DFT results

Formula & Space group & Case & Functional & Electron v_avg from x = 0 to 50 nm under an applied field of 100 kV/cm [10⁷ cm/s] & MC-simulated electron mobility μn along the applied field [cm² V⁻¹ s⁻¹] \\
\hline
magnesium zinc sulfide (MgZn₂S₃) & Cmc2₁, No. 36 & bands: hse06, direction: fastest, kelvin: 300, field: 100, length: 50 & ensemble Monte Carlo (on r2SCAN's valleys corrected by HSE06) & 1.75 & 380 \\